First-principles data

Formula	Case	Functional	Remark	Result
zirconium substitution for cobalt at the type B interface between CoSi2(111) and Si(111)	incorporated dose: 1.95x10^14 at/cm2	DFT-HSE06	another sort of site lies lower; the contact is strongly strained; a lone dopant may differ; an idealized interface; the same calculation in r2SCAN failed its lab check	segregation energy from bulk CoSi2 0.81 eV
sulfur occupying the germanium site at the interface of GaAs grown on (110)-oriented germanium	incorporated dose: 1.46x10^14 at/cm2	DFT-r2SCAN	another sort of site lies lower	interface segregation energy E_seg with respect to bulk Ge -0.49 eV; change in the band offsets of GaAs relative to Ge 0.40 eV
lanthanum impurity on the Ti site at the C49 TiSi2(131)/Si(111) interface	incorporated dose: 1.3x10^14 at/cm2	DFT-HSE06	an idealized interface; the same calculation in r2SCAN failed its lab check	interface segregation energy relative to bulk C49-TiSi2 -3.30 eV; change in n-type Schottky barrier height (doped − undoped) -0.14 eV
Sn replacing Al or In at the interface of In0.5Al0.5As grown on InP(001)	incorporated dose: 1.43x10^14 at/cm2	DFT-r2SCAN	-	segregation energy from bulk InP -0.13 eV; segregation energy from bulk In0.5Al0.5As -0.02 eV; ΔE for solute transfer (bulk InP → bulk In0.5Al0.5As) -0.10 eV
In impurity on the Si site at the interface between C54-phase TiSi2(010) and Si(001)	incorporated dose: 1.35x10^14 at/cm2	DFT-HSE06	the contact is strongly strained; the reference site may not be converged; an idealized interface; the same calculation in r2SCAN failed its lab check	interface segregation energy E_seg with respect to bulk Si -1.80 eV; impurity segregation energy at the interface with respect to bulk TiSi2 (C54) -1.55 eV; difference in impurity formation energy, bulk C54-TiSi2 minus bulk Si -0.25 eV
lithium interstitial defect at the interface formed by Si0.5Ge0.5 on the (001) face of silicon	incorporated dose: 0.84x10^14 at/cm2	DFT-r2SCAN	the alloy is an ordered stand-in	interface segregation energy E_seg with respect to bulk Si -0.06 eV; segregation energy from bulk Si0.5Ge0.5 -0.01 eV
Co substituting for Ti at the TiC(111)/4H-SiC(0001) interface	incorporated dose: 3.05x10^14 at/cm2	DFT-HSE06	a lone dopant may differ; an idealized interface; the same calculation in r2SCAN failed its lab check on Si and Ge	segregation energy from bulk TiC -1.82 eV; change in n-type Schottky barrier height (doped − undoped) -0.33 eV
As_Si at the C49-TiSi2(010)/Si(001) interface	incorporated dose: 1.69x10^14 at/cm2	DFT-r2SCAN	the contact is strongly strained; the reference site may not be converged; an idealized interface; this method failed its lab check	interface segregation energy E_seg with respect to bulk Si -1.45 eV; interface segregation energy relative to bulk C49-TiSi2 -1.40 eV; E_seg(from bulk Si) − E_seg(from bulk C49-TiSi2) -0.05 eV
Si0.75Ge0.25/Si(110) heterojunction with Zn on an interfacial Ge or Si site	incorporated dose: 0.6x10^14 at/cm2	DFT-r2SCAN	the alloy is an ordered stand-in	interface segregation energy E_seg with respect to bulk Si -0.22 eV; segregation energy from bulk Si0.75Ge0.25 0.04 eV
Si(111)/CoSi2(111) heterointerface of type B with Bi atoms occupying Si sites	incorporated dose: 1.95x10^14 at/cm2	DFT-r2SCAN	the contact is strongly strained; an idealized interface; this method failed its lab check	interface segregation energy E_seg with respect to bulk Si -0.94 eV; segregation energy from bulk CoSi2 -2.13 eV; energy to move the dopant from the silicon interior to the CoSi2 interior 1.18 eV
NiSi(010)/Si(001) contact with As dopant atoms on interfacial Si sites	incorporated dose: 1.69x10^14 at/cm2	DFT-HSE06	a nearly equal site gives another shift; an idealized interface; the same calculation in r2SCAN failed its lab check	interface segregation energy E_seg with respect to bulk Si -0.65 eV; segregation energy from bulk NiSi -0.81 eV; energy to move the dopant from the silicon interior to the NiSi interior 0.15 eV; change in n-type Schottky barrier height (doped − undoped) -0.21 eV
Hf_Ti at the TiSi(101)/Si(001) interface	incorporated dose: 0.84x10^14 at/cm2	DFT-r2SCAN	an idealized interface; this method failed its lab check	segregation energy from bulk TiSi -0.02 eV; change in n-type Schottky barrier height (doped − undoped) 0.00 eV
Sn substituting for Si at the NiSi2(110)/Si(110) interface	incorporated dose: 1.59x10^14 at/cm2	DFT-r2SCAN	an idealized interface; this method failed its lab check	interface segregation energy E_seg with respect to bulk Si -0.17 eV; segregation energy from bulk NiSi2 -0.82 eV; energy to move the dopant from the silicon interior to the NiSi2 interior 0.65 eV; change in n-type Schottky barrier height (doped − undoped) -0.05 eV
Zn in place of Al or Ga at the interface of Al0.25Ga0.75As on GaAs(001)	0.78×10¹⁴ per cm²	DFT-r2SCAN	-	segregation energy from bulk GaAs 0.02 eV; segregation energy from bulk Al0.25Ga0.75As -0.07 eV
S in place of Ge or Si at the interface of Si0.5Ge0.5 on Si(111)	1.95×10¹⁴ per cm²	DFT-r2SCAN	the alloy is an ordered stand-in	interface segregation energy E_seg with respect to bulk Si -0.07 eV; segregation energy from bulk Si0.5Ge0.5 -0.17 eV; energy to move the dopant from the silicon interior to the Si0.5Ge0.5 interior 0.10 eV
copper in an interstitial site at the Si(110)/C49-TiSi2(021) interface	incorporated dose: 1.19x10^14 at/cm2	DFT-r2SCAN	another sort of site lies lower; the contact is strongly strained; an idealized interface; this method failed its lab check	interface segregation energy E_seg with respect to bulk Si -1.94 eV; interface segregation energy relative to bulk C49-TiSi2 -1.46 eV; E_seg(from bulk Si) − E_seg(from bulk C49-TiSi2) -0.47 eV
Mo in place of Ti at the interface of C54-TiSi2(111) on Si(001)	0.56×10¹⁴ per cm²	DFT-r2SCAN	an idealized interface; this method failed its lab check	impurity segregation energy at the interface with respect to bulk TiSi2 (C54) -0.07 eV; change in n-type Schottky barrier height (doped − undoped) -0.01 eV
oxygen interstitial defect at the interface formed by GaP on the (001) face of silicon	incorporated dose: 1.69x10^14 at/cm2	DFT-HSE06	-	interface segregation energy E_seg with respect to bulk Si -0.20 eV; segregation energy from bulk GaP -1.59 eV; energy to move the dopant from the silicon interior to the GaP interior 1.39 eV; change in the band offsets of GaP relative to Si 0.06 eV
H as an interstitial at the interface of TiN(001) on Si(001)	1.35×10¹⁴ per cm²	DFT-r2SCAN	the contact is strongly strained; an idealized interface; this method failed its lab check	interface segregation energy E_seg with respect to bulk Si -1.87 eV; segregation energy from bulk TiN -2.47 eV; energy to move the dopant from the silicon interior to the TiN interior 0.60 eV
gallium occupying Ge or Si lattice sites at the interface of germanium on (110)-oriented silicon	incorporated dose: 0.8x10^14 at/cm2	DFT-r2SCAN	-	interface segregation energy E_seg with respect to bulk Si -0.42 eV; interface segregation energy E_seg with respect to bulk Ge 0.04 eV
Si0.75Ge0.25/Si(110) heterojunction with Bi on an interfacial Ge or Si site	incorporated dose: 0.6x10^14 at/cm2	DFT-r2SCAN	the alloy is an ordered stand-in	interface segregation energy E_seg with respect to bulk Si -0.04 eV; segregation energy from bulk Si0.75Ge0.25 0.00 eV
arsenic occupying the germanium site at the interface of GeO2 grown on (001)-oriented germanium	incorporated dose: 1.55x10^14 at/cm2	DFT-HSE06	a nearly equal site gives another shift; an idealized interface; this method failed its lab check	interface segregation energy E_seg with respect to bulk Ge -0.07 eV
Ga in place of Si at the interface of TiSi(101) on Si(001)	1.69×10¹⁴ per cm²	DFT-HSE06	a nearly equal site gives another shift; an idealized interface; the same calculation in r2SCAN failed its lab check	interface segregation energy E_seg with respect to bulk Si -1.11 eV; segregation energy from bulk TiSi -0.70 eV; energy to move the dopant from the silicon interior to the TiSi interior -0.41 eV; change in n-type Schottky barrier height (doped − undoped) -0.04 eV
Ti5Si3(10-11)/Si(001) contact with Al dopant atoms on interfacial Si sites	incorporated dose: 0.56x10^14 at/cm2	DFT-r2SCAN	another sort of site lies lower; a nearly equal site gives another shift; the contact is strongly strained; the reference site may not be converged; an idealized interface; this method failed its lab check	interface segregation energy E_seg with respect to bulk Si -1.17 eV; segregation energy from bulk Ti5Si3 -1.77 eV
H as an interstitial at the interface of Au(001) on GaAs(001)	0.78×10¹⁴ per cm²	DFT-r2SCAN	an idealized interface; this method failed its lab check on Si and Ge	segregation energy from bulk GaAs -1.30 eV; interface segregation energy E_seg with respect to bulk Au -0.50 eV; change in n-type Schottky barrier height (doped − undoped) -0.04 eV
AlAs/GaAs(001) heterojunction with an interfacial O_As defect	incorporated dose: 1.56x10^14 at/cm2	DFT-HSE06	a nearly equal site gives another shift	segregation energy from bulk GaAs -1.02 eV; segregation energy from bulk AlAs -0.03 eV; ΔE for solute transfer (bulk GaAs → bulk AlAs) -1.00 eV; change in band lineup (AlAs minus GaAs) 0.03 eV
hydrogen interstitial at the MoSi2(110)/Si(001) interface	incorporated dose: 1.12x10^14 at/cm2	DFT-r2SCAN	an idealized interface; this method failed its lab check	interface segregation energy E_seg with respect to bulk Si -1.66 eV; segregation energy from bulk MoSi2 -1.26 eV; energy to move the dopant from the silicon interior to the MoSi2 interior -0.40 eV; change in n-type Schottky barrier height (doped − undoped) -0.05 eV
H as an interstitial at the interface of NiSi(100) on Si(111)	1.3×10¹⁴ per cm²	DFT-r2SCAN	the contact is strongly strained; an idealized interface; this method failed its lab check	interface segregation energy E_seg with respect to bulk Si -1.26 eV; segregation energy from bulk NiSi -0.54 eV; energy to move the dopant from the silicon interior to the NiSi interior -0.72 eV
chlorine interstitial at the WSi2(110)/Si(001) interface	incorporated dose: 1.12x10^14 at/cm2	DFT-HSE06	another sort of site lies lower; an idealized interface; the same calculation in r2SCAN failed its lab check	interface segregation energy E_seg with respect to bulk Si -2.82 eV; segregation energy from bulk WSi2 -8.73 eV; energy to move the dopant from the silicon interior to the WSi2 interior 5.92 eV; change in n-type Schottky barrier height (doped − undoped) 0.03 eV
Sc3Si5(11-20)/Si(001) contact with Sb dopant atoms on interfacial Si sites	incorporated dose: 0.56x10^14 at/cm2	DFT-r2SCAN	an idealized interface; this method failed its lab check	interface segregation energy E_seg with respect to bulk Si -1.26 eV; segregation energy from bulk Sc3Si5 -0.48 eV
N in place of O at the interface of Au(001) on β-Ga2O3(100)	0.94×10¹⁴ per cm²	DFT-r2SCAN	an idealized interface; this method failed its lab check on Si and Ge	E_seg from bulk β-Ga2O3 -1.38 eV; change in n-type Schottky barrier height (doped − undoped) 0.20 eV
La occupying the Si site at the SiO2/Si(110) boundary, abrupt model	incorporated dose: 1.59x10^14 at/cm2	DFT-HSE06	an idealized interface; this method failed its lab check	interface segregation energy E_seg with respect to bulk Si -2.94 eV